Computed values

Within transition-state theory with Eckart tunneling on r2SCAN-D4//ωB97X-D3(BJ), the gas-phase abstraction Ru(chd)(CO)3 + O → Ru(cyclo[CH2CHCHCHCHCH])(CO)3 + OH (chd: 1,3-cyclohexadiene) (remark: not checked against measurements; in ωB97M-V at 300 °C it's limited by collisions, so only an upper bound; a far lower saddle may exist; overstated, as the saddle lies below the reactants; the pair may be trapped as a complex; a second search found a slower path, over a saddle) is found to have a log10 of the high-pressure-limit rate constant (cm³ molecule⁻¹ s⁻¹) at 100 °C of -9.2, a log10 of the high-pressure-limit rate constant (cm³ molecule⁻¹ s⁻¹) at 200 °C of -9.2, a log10 of the high-pressure-limit rate constant (cm³ molecule⁻¹ s⁻¹) at 300 °C of -9.2 and a log10 of the high-pressure-limit rate constant (cm³ molecule⁻¹ s⁻¹) at 400 °C of -9.1.
the insertion reaction GeH4 + SiHCl → GeH3SiH2Cl in the gas phase was studied in transition-state theory with Eckart tunneling on ωB97M-V//ωB97X-D3(BJ) (remark: this method missed its lab check on rates; a lower saddle may exist; may be far slower at low pressure), where its log10 of the high-pressure-limit rate constant (cm³ molecule⁻¹ s⁻¹) at 100 °C equals -15.6, its log10 of the high-pressure-limit rate constant (cm³ molecule⁻¹ s⁻¹) at 200 °C equals -15.0, its log10 of the high-pressure-limit rate constant (cm³ molecule⁻¹ s⁻¹) at 300 °C equals -14.6 and its log10 of the high-pressure-limit rate constant (cm³ molecule⁻¹ s⁻¹) at 400 °C equals -14.3.
Within transition-state theory with Eckart tunneling on ωB97M-V//ωB97X-D3(BJ), the gas-phase reaction Hf(CH3O)3Cp + SiH3NHSiH3 → Hf(N(SiH3)2)(CH3O)3 + CpH (second reactant: a molecular model of an imide bridge; surface modeled: silicon nitride) (remark: not checked against measurements) is found to have a log10 of the high-pressure-limit rate constant (cm³ molecule⁻¹ s⁻¹) at 100 °C of -30.0, a log10 of the high-pressure-limit rate constant (cm³ molecule⁻¹ s⁻¹) at 200 °C of -27.1, a log10 of the high-pressure-limit rate constant (cm³ molecule⁻¹ s⁻¹) at 300 °C of -25.1 and a log10 of the high-pressure-limit rate constant (cm³ molecule⁻¹ s⁻¹) at 400 °C of -23.6.
Within transition-state theory with Eckart tunneling on ωB97M-V//ωB97X-D3(BJ), the homogeneous gas reaction Nb(CH3)3Cl2 + CH3 → Nb(CH2)(CH3)2Cl2 + CH4 (abstraction route) (remark: not checked against measurements) is found to have a log10 of the high-pressure-limit rate constant (cm³ molecule⁻¹ s⁻¹) at 100 °C of -17.3, a log10 of the high-pressure-limit rate constant (cm³ molecule⁻¹ s⁻¹) at 200 °C of -16.4, a log10 of the high-pressure-limit rate constant (cm³ molecule⁻¹ s⁻¹) at 300 °C of -15.8 and a log10 of the high-pressure-limit rate constant (cm³ molecule⁻¹ s⁻¹) at 400 °C of -15.2.
Within transition-state theory with Eckart tunneling on CCSD(T)//ωB97X-D3(BJ), the gas-phase ligand-exchange reaction SnCl2 + BBr3 → SnBrCl + BBr2Cl (remark: not checked against measurements; overstated, as the saddle lies below the reactants; its basis overbinds saddles with such heavy atoms, so the barrier is probably too low) is found to have a log10 of the high-pressure-limit rate constant (cm³ molecule⁻¹ s⁻¹) at 100 °C of -13.1, a log10 of the high-pressure-limit rate constant (cm³ molecule⁻¹ s⁻¹) at 200 °C of -13.5, a log10 of the high-pressure-limit rate constant (cm³ molecule⁻¹ s⁻¹) at 300 °C of -13.8 and a log10 of the high-pressure-limit rate constant (cm³ molecule⁻¹ s⁻¹) at 400 °C of -13.9.
Within transition-state theory with Eckart tunneling on ωB97M-V//ωB97X-D3(BJ), the gas-phase ligand-exchange reaction WOF4 + SiH2I2 → WOF3I + SiH2FI (remark: not checked against measurements) is found to have a log10 of the high-pressure-limit rate constant (cm³ molecule⁻¹ s⁻¹) at 100 °C of -22.4, a log10 of the high-pressure-limit rate constant (cm³ molecule⁻¹ s⁻¹) at 200 °C of -20.8, a log10 of the high-pressure-limit rate constant (cm³ molecule⁻¹ s⁻¹) at 300 °C of -19.8 and a log10 of the high-pressure-limit rate constant (cm³ molecule⁻¹ s⁻¹) at 400 °C of -19.0.
the gas-phase proton-transfer reaction TiFI3 + HI → TiI4 + HF was studied in transition-state theory with Eckart tunneling on CCSD(T)//ωB97X-D3(BJ) (remark: the same calculation in ωB97M-V missed its lab check on rates; its basis overbinds saddles with such heavy atoms, so the barrier is probably too low), where its log10 of the high-pressure-limit rate constant (cm³ molecule⁻¹ s⁻¹) at 100 °C equals -22.5, its log10 of the high-pressure-limit rate constant (cm³ molecule⁻¹ s⁻¹) at 200 °C equals -20.7, its log10 of the high-pressure-limit rate constant (cm³ molecule⁻¹ s⁻¹) at 300 °C equals -19.4 and its log10 of the high-pressure-limit rate constant (cm³ molecule⁻¹ s⁻¹) at 400 °C equals -18.6.
the gas-phase ligand-exchange reaction TaBr5 + SiH(CH3)3 → TaHBr4 + SiBr(CH3)3 was studied in transition-state theory with Eckart tunneling on PW6B95-D3(BJ)//ωB97X-D3(BJ) (remark: not checked against measurements), where its log10 of the high-pressure-limit rate constant (cm³ molecule⁻¹ s⁻¹) at 100 °C equals -20.6, its log10 of the high-pressure-limit rate constant (cm³ molecule⁻¹ s⁻¹) at 200 °C equals -19.5, its log10 of the high-pressure-limit rate constant (cm³ molecule⁻¹ s⁻¹) at 300 °C equals -18.7 and its log10 of the high-pressure-limit rate constant (cm³ molecule⁻¹ s⁻¹) at 400 °C equals -18.1.
Within transition-state theory with Eckart tunneling on ωB97M-V//ωB97X-D3(BJ), the gas-phase protolysis Pt(MeCp)(CH3)3 + CH3SH → Pt(CH3S)(MeCp)(CH3)2 + CH4 (remark: this method missed its lab check on rates) is found to have a log10 of the high-pressure-limit rate constant (cm³ molecule⁻¹ s⁻¹) at 100 °C of -34.7, a log10 of the high-pressure-limit rate constant (cm³ molecule⁻¹ s⁻¹) at 200 °C of -30.6, a log10 of the high-pressure-limit rate constant (cm³ molecule⁻¹ s⁻¹) at 300 °C of -27.8 and a log10 of the high-pressure-limit rate constant (cm³ molecule⁻¹ s⁻¹) at 400 °C of -25.8.
Within transition-state theory with Eckart tunneling on PW6B95-D3(BJ)//ωB97X-D3(BJ), the gas-phase addition reaction of WOCl4 with HCOOH giving W(HCOO)(OH)Cl4 (remark: not checked against measurements; may be far slower at low pressure) is found to have a log10 of the high-pressure-limit rate constant (cm³ molecule⁻¹ s⁻¹) at 100 °C of -20.9, a log10 of the high-pressure-limit rate constant (cm³ molecule⁻¹ s⁻¹) at 200 °C of -19.4, a log10 of the high-pressure-limit rate constant (cm³ molecule⁻¹ s⁻¹) at 300 °C of -18.5 and a log10 of the high-pressure-limit rate constant (cm³ molecule⁻¹ s⁻¹) at 400 °C of -17.7.
Within transition-state theory with Eckart tunneling on PW6B95-D3(BJ)//ωB97X-D3(BJ), the gas-phase ligand exchange MoHCp(CO)3 + SiH3N(CH3)2 → Mo(N(CH3)2)Cp(CO)3 + SiH4 (remark: not checked against measurements; part of the path wasn't followed, so the barrier may be higher) is found to have a log10 of the high-pressure-limit rate constant (cm³ molecule⁻¹ s⁻¹) at 100 °C of -49.4, a log10 of the high-pressure-limit rate constant (cm³ molecule⁻¹ s⁻¹) at 200 °C of -42.4, a log10 of the high-pressure-limit rate constant (cm³ molecule⁻¹ s⁻¹) at 300 °C of -37.8 and a log10 of the high-pressure-limit rate constant (cm³ molecule⁻¹ s⁻¹) at 400 °C of -34.6.
the gas-phase reaction CoCp(CO)2 + SiH(OSiH3)3 → CoH(CO)2 + Si(OSiH3)3(cyclo[CHCHCHCHCH]) (second reactant: a molecular model of a hydride; surface modeled: silica) was studied in transition-state theory with Eckart tunneling on ωB97M-V//ωB97X-D3(BJ) (remark: not checked against measurements; needs a change of spin, so may be far slower; another path, which needs no crossing of spins, may set the rate), where its log10 k_HPL (triplet pathway, T = 100 °C, k in cm³/molecule/s) equals -33.5, its log10 k_HPL (triplet pathway, T = 200 °C, k in cm³/molecule/s) equals -29.6, its log10 k_HPL (triplet pathway, T = 300 °C, k in cm³/molecule/s) equals -27.1 and its log10 k_HPL (triplet pathway, T = 400 °C, k in cm³/molecule/s) equals -25.3.
Within transition-state theory with Eckart tunneling on ωB97M-V//ωB97X-D3(BJ), the gas-phase protolysis Ru(Me-amd)2(CO)2 + (CH3)2NNH2 → Ru(CH3N(CH3)NH)(Me-amd)(CO)2 + HMe-amd (HMe-amd: N,N'-dimethylacetamidine, Me-amd: N,N'-dimethylacetamidinate) (remark: this method missed its lab check on rates; overstated, as the saddle lies below the reactants) is found to have a log10 of the high-pressure-limit rate constant (cm³ molecule⁻¹ s⁻¹) at 100 °C of -16.8, a log10 of the high-pressure-limit rate constant (cm³ molecule⁻¹ s⁻¹) at 200 °C of -15.1, a log10 of the high-pressure-limit rate constant (cm³ molecule⁻¹ s⁻¹) at 300 °C of -14.5 and a log10 of the high-pressure-limit rate constant (cm³ molecule⁻¹ s⁻¹) at 400 °C of -14.7.
Within transition-state theory with Eckart tunneling on r2SCAN-D4//ωB97X-D3(BJ), the gas-phase silylation Ni(tmeda)Cl2 + SiH4 → Ni(tmeda)(SiH3)Cl + HCl (tmeda: tetramethylethylenediamine) (remark: not checked against measurements; needs a change of spin, so may be far slower) is found to have a log10 k_HPL (triplet pathway, T = 100 °C, k in cm³/molecule/s) of -31.7, a log10 k_HPL (triplet pathway, T = 200 °C, k in cm³/molecule/s) of -27.8, a log10 k_HPL (triplet pathway, T = 300 °C, k in cm³/molecule/s) of -25.3 and a log10 k_HPL (triplet pathway, T = 400 °C, k in cm³/molecule/s) of -23.4.
Within transition-state theory with Eckart tunneling on PW6B95-D3(BJ)//ωB97X-D3(BJ), the gas-phase protolysis Ti(CH3)Cl3 + (CH3)2NNH2 → Ti(CH3N(CH3)NH)Cl3 + CH4 (remark: the same calculation in ωB97M-V missed its lab check on rates) is found to have a log10 of the high-pressure-limit rate constant (cm³ molecule⁻¹ s⁻¹) at 100 °C of -20.7, a log10 of the high-pressure-limit rate constant (cm³ molecule⁻¹ s⁻¹) at 200 °C of -19.8, a log10 of the high-pressure-limit rate constant (cm³ molecule⁻¹ s⁻¹) at 300 °C of -19.1 and a log10 of the high-pressure-limit rate constant (cm³ molecule⁻¹ s⁻¹) at 400 °C of -18.6.
the gas-phase abstraction reaction of Br atoms with RhH(CO)4 to give Rh(CO)4 and HBr was studied in transition-state theory with Eckart tunneling on r2SCAN-D4//ωB97X-D3(BJ) (remark: not checked against measurements; in ωB97M-V at 300 °C it's limited by collisions, so only an upper bound; overstated, as the saddle lies below the reactants), where its log10 of the high-pressure-limit rate constant (cm³ molecule⁻¹ s⁻¹) at 100 °C equals -9.5, its log10 of the high-pressure-limit rate constant (cm³ molecule⁻¹ s⁻¹) at 200 °C equals -9.5, its log10 of the high-pressure-limit rate constant (cm³ molecule⁻¹ s⁻¹) at 300 °C equals -9.4 and its log10 of the high-pressure-limit rate constant (cm³ molecule⁻¹ s⁻¹) at 400 °C equals -9.4.
Within transition-state theory with Eckart tunneling on ωB97M-V//ωB97X-D3(BJ), the gas-phase silylation Ti(N(CH3)2)2Cl2 + Si2H6 → Ti(N(CH3)2)2(SiH3)Cl + SiH3Cl (remark: not checked against measurements) is found to have a log10 of the high-pressure-limit rate constant (cm³ molecule⁻¹ s⁻¹) at 100 °C of -39.5, a log10 of the high-pressure-limit rate constant (cm³ molecule⁻¹ s⁻¹) at 200 °C of -34.6, a log10 of the high-pressure-limit rate constant (cm³ molecule⁻¹ s⁻¹) at 300 °C of -31.3 and a log10 of the high-pressure-limit rate constant (cm³ molecule⁻¹ s⁻¹) at 400 °C of -29.0.
the gas-phase reaction MoO2Br2 + SiCl(OSiH3)3 → MoO(OSi(OSiH3)3)Br2Cl (second reactant: a molecular model of a chloride; surface modeled: silica) was studied in transition-state theory with Eckart tunneling on PBE0-D3(BJ)//ωB97X-D3(BJ) (remark: not checked against measurements; another of the model's groups binds in the highest saddle, which may lie too low), where its log10 of the high-pressure-limit rate constant (cm³ molecule⁻¹ s⁻¹) at 100 °C equals -27.7, its log10 of the high-pressure-limit rate constant (cm³ molecule⁻¹ s⁻¹) at 200 °C equals -25.5, its log10 of the high-pressure-limit rate constant (cm³ molecule⁻¹ s⁻¹) at 300 °C equals -24.1 and its log10 of the high-pressure-limit rate constant (cm³ molecule⁻¹ s⁻¹) at 400 °C equals -23.0.
the gas-phase protolysis PtHCl(CO)2 + H2 → PtH2(CO)2 + HCl was studied in transition-state theory with Eckart tunneling on ωB97M-V//ωB97X-D3(BJ) (remark: this method missed its lab check on rates), where its log10 of the high-pressure-limit rate constant (cm³ molecule⁻¹ s⁻¹) at 100 °C equals -30.1, its log10 of the high-pressure-limit rate constant (cm³ molecule⁻¹ s⁻¹) at 200 °C equals -26.3, its log10 of the high-pressure-limit rate constant (cm³ molecule⁻¹ s⁻¹) at 300 °C equals -23.8 and its log10 of the high-pressure-limit rate constant (cm³ molecule⁻¹ s⁻¹) at 400 °C equals -22.0.
the gas-phase protolysis Ta((CH3)3CN)(N(CH3)2)3 + CH3OH → Ta((CH3)3CN)(N(CH3)2)2(CH3O) + HN(CH3)2 was studied in transition-state theory with Eckart tunneling on r2SCAN-D4//ωB97X-D3(BJ) (remark: the same calculation in ωB97M-V missed its lab check on rates; overstated, as the saddle lies below the reactants), where its log10 of the high-pressure-limit rate constant (cm³ molecule⁻¹ s⁻¹) at 100 °C equals -11.1, its log10 of the high-pressure-limit rate constant (cm³ molecule⁻¹ s⁻¹) at 200 °C equals -11.9, its log10 of the high-pressure-limit rate constant (cm³ molecule⁻¹ s⁻¹) at 300 °C equals -12.4 and its log10 of the high-pressure-limit rate constant (cm³ molecule⁻¹ s⁻¹) at 400 °C equals -12.7.
the gas-phase proton-transfer reaction SiH3N(CH3)2 + (CH3)3CNH2 → SiH3NHC(CH3)3 + HN(CH3)2 was studied in transition-state theory with Eckart tunneling on r2SCAN-D4//ωB97X-D3(BJ) (remark: the same calculation in ωB97M-V missed its lab check on rates), where its log10 of the high-pressure-limit rate constant (cm³ molecule⁻¹ s⁻¹) at 100 °C equals -28.5, its log10 of the high-pressure-limit rate constant (cm³ molecule⁻¹ s⁻¹) at 200 °C equals -25.9, its log10 of the high-pressure-limit rate constant (cm³ molecule⁻¹ s⁻¹) at 300 °C equals -24.2 and its log10 of the high-pressure-limit rate constant (cm³ molecule⁻¹ s⁻¹) at 400 °C equals -22.9.
the gas-phase protolysis TiCl4 + PH3 → Ti(PH2)Cl3 + HCl was studied in transition-state theory with Eckart tunneling on PW6B95-D3(BJ)//ωB97X-D3(BJ) (remark: the same calculation in ωB97M-V missed its lab check on rates), where its log10 of the high-pressure-limit rate constant (cm³ molecule⁻¹ s⁻¹) at 100 °C equals -33.5, its log10 of the high-pressure-limit rate constant (cm³ molecule⁻¹ s⁻¹) at 200 °C equals -29.1, its log10 of the high-pressure-limit rate constant (cm³ molecule⁻¹ s⁻¹) at 300 °C equals -26.1 and its log10 of the high-pressure-limit rate constant (cm³ molecule⁻¹ s⁻¹) at 400 °C equals -24.0.
the gas-phase ligand exchange Sc(Me-amd)Cp2 + SiH2Cl2 → ScCp2Cl + SiH2ClN(C(CH3)(NCH3))(CH3) (Me-amd: N,N'-dimethylacetamidinate) was studied in transition-state theory with Eckart tunneling on r2SCAN-D4//ωB97X-D3(BJ) (remark: not checked against measurements), where its log10 of the high-pressure-limit rate constant (cm³ molecule⁻¹ s⁻¹) at 100 °C equals -20.7, its log10 of the high-pressure-limit rate constant (cm³ molecule⁻¹ s⁻¹) at 200 °C equals -20.0, its log10 of the high-pressure-limit rate constant (cm³ molecule⁻¹ s⁻¹) at 300 °C equals -19.5 and its log10 of the high-pressure-limit rate constant (cm³ molecule⁻¹ s⁻¹) at 400 °C equals -19.2.
the gas-phase protolysis AlH(CH3)2 + H2 → AlH2(CH3) + CH4 was studied in transition-state theory with Eckart tunneling on ωB97M-V//ωB97X-D3(BJ) (remark: this method missed its lab check on rates), where its log10 of the high-pressure-limit rate constant (cm³ molecule⁻¹ s⁻¹) at 100 °C equals -27.6, its log10 of the high-pressure-limit rate constant (cm³ molecule⁻¹ s⁻¹) at 200 °C equals -24.5, its log10 of the high-pressure-limit rate constant (cm³ molecule⁻¹ s⁻¹) at 300 °C equals -22.3 and its log10 of the high-pressure-limit rate constant (cm³ molecule⁻¹ s⁻¹) at 400 °C equals -20.8.
the gas-phase ligand exchange SiH2I2 + Al(N(CH3)2)3 → SiH2IN(CH3)2 + Al(N(CH3)2)2I was studied in transition-state theory with Eckart tunneling on PBE0-D3(BJ)//ωB97X-D3(BJ) (remark: not checked against measurements; overstated, as the saddle lies below the reactants), where its log10 of the high-pressure-limit rate constant (cm³ molecule⁻¹ s⁻¹) at 100 °C equals -14.6, its log10 of the high-pressure-limit rate constant (cm³ molecule⁻¹ s⁻¹) at 200 °C equals -14.9, its log10 of the high-pressure-limit rate constant (cm³ molecule⁻¹ s⁻¹) at 300 °C equals -15.0 and its log10 of the high-pressure-limit rate constant (cm³ molecule⁻¹ s⁻¹) at 400 °C equals -15.1.
the gas-phase proton-transfer reaction TiBr3Cl + HCl → TiBr2Cl2 + HBr was studied in transition-state theory with Eckart tunneling on PW6B95-D3(BJ)//ωB97X-D3(BJ) (remark: the same calculation in ωB97M-V missed its lab check on rates), where its log10 of the high-pressure-limit rate constant (cm³ molecule⁻¹ s⁻¹) at 100 °C equals -20.4, its log10 of the high-pressure-limit rate constant (cm³ molecule⁻¹ s⁻¹) at 200 °C equals -18.7, its log10 of the high-pressure-limit rate constant (cm³ molecule⁻¹ s⁻¹) at 300 °C equals -17.6 and its log10 of the high-pressure-limit rate constant (cm³ molecule⁻¹ s⁻¹) at 400 °C equals -16.7.
the gas-phase ligand-exchange reaction MoO2Cl2 + GeH4 → MoH(O)2Cl + GeH3Cl was studied in transition-state theory with Eckart tunneling on PBE0-D3(BJ)//ωB97X-D3(BJ) (remark: not checked against measurements), where its log10 of the high-pressure-limit rate constant (cm³ molecule⁻¹ s⁻¹) at 100 °C equals -29.6, its log10 of the high-pressure-limit rate constant (cm³ molecule⁻¹ s⁻¹) at 200 °C equals -26.1, its log10 of the high-pressure-limit rate constant (cm³ molecule⁻¹ s⁻¹) at 300 °C equals -23.8 and its log10 of the high-pressure-limit rate constant (cm³ molecule⁻¹ s⁻¹) at 400 °C equals -22.2.
the homogeneous gas reaction in which RhCl(CO)2 oxidatively adds H2S to afford RhH(SH)Cl(CO)2 was studied in transition-state theory with Eckart tunneling on CCSD(T)//ωB97X-D3(BJ) (remark: the same calculation in ωB97M-V missed its lab check on rates; overstated, as the saddle lies below the reactants; may be far slower at low pressure; its basis overbinds saddles with such heavy atoms, so the barrier is probably too low), where its log10 of the high-pressure-limit rate constant (cm³ molecule⁻¹ s⁻¹) at 100 °C equals -9.8, its log10 of the high-pressure-limit rate constant (cm³ molecule⁻¹ s⁻¹) at 200 °C equals -10.5, its log10 of the high-pressure-limit rate constant (cm³ molecule⁻¹ s⁻¹) at 300 °C equals -11.0 and its log10 of the high-pressure-limit rate constant (cm³ molecule⁻¹ s⁻¹) at 400 °C equals -11.4.
Within transition-state theory with Eckart tunneling on CCSD(T)//ωB97X-D3(BJ), the homogeneous gas reaction MoO2F2 + SiCl3 → MoO2F + SiCl3F (abstraction route) (remark: not checked against measurements; overstated, as the saddle lies below the reactants; its basis overbinds saddles with such heavy atoms, so the barrier is probably too low) is found to have a log10 of the high-pressure-limit rate constant (cm³ molecule⁻¹ s⁻¹) at 100 °C of -16.1, a log10 of the high-pressure-limit rate constant (cm³ molecule⁻¹ s⁻¹) at 200 °C of -16.0, a log10 of the high-pressure-limit rate constant (cm³ molecule⁻¹ s⁻¹) at 300 °C of -15.8 and a log10 of the high-pressure-limit rate constant (cm³ molecule⁻¹ s⁻¹) at 400 °C of -15.7.
the gas-phase insertion SiH2I2 + SiF2 → SiHF2SiHI2 was studied in transition-state theory with Eckart tunneling on CCSD(T)//ωB97X-D3(BJ) (remark: the same calculation in ωB97M-V missed its lab check on rates; may be far slower at low pressure; its basis overbinds saddles with such heavy atoms, so the barrier is probably too low), where its log10 of the high-pressure-limit rate constant (cm³ molecule⁻¹ s⁻¹) at 100 °C equals -29.6, its log10 of the high-pressure-limit rate constant (cm³ molecule⁻¹ s⁻¹) at 200 °C equals -26.5, its log10 of the high-pressure-limit rate constant (cm³ molecule⁻¹ s⁻¹) at 300 °C equals -24.3 and its log10 of the high-pressure-limit rate constant (cm³ molecule⁻¹ s⁻¹) at 400 °C equals -22.8.
Within transition-state theory with Eckart tunneling on PW6B95-D3(BJ)//ωB97X-D3(BJ), the gas-phase proton-transfer reaction Ta(CH3O)(CH3)3Cl + CH3OH → Ta(CH3O)2(CH3)3 + HCl (remark: the same calculation in ωB97M-V missed its lab check on rates) is found to have a log10 of the high-pressure-limit rate constant (cm³ molecule⁻¹ s⁻¹) at 100 °C of -17.5, a log10 of the high-pressure-limit rate constant (cm³ molecule⁻¹ s⁻¹) at 200 °C of -16.9, a log10 of the high-pressure-limit rate constant (cm³ molecule⁻¹ s⁻¹) at 300 °C of -16.4 and a log10 of the high-pressure-limit rate constant (cm³ molecule⁻¹ s⁻¹) at 400 °C of -16.1.
the gas-phase proton-transfer reaction TaBr5 + PH3 → Ta(PH2)Br4 + HBr was studied in transition-state theory with Eckart tunneling on PBE0-D3(BJ)//ωB97X-D3(BJ) (remark: the same calculation in ωB97M-V missed its lab check on rates), where its log10 of the high-pressure-limit rate constant (cm³ molecule⁻¹ s⁻¹) at 100 °C equals -23.9, its log10 of the high-pressure-limit rate constant (cm³ molecule⁻¹ s⁻¹) at 200 °C equals -21.7, its log10 of the high-pressure-limit rate constant (cm³ molecule⁻¹ s⁻¹) at 300 °C equals -20.2 and its log10 of the high-pressure-limit rate constant (cm³ molecule⁻¹ s⁻¹) at 400 °C equals -19.2.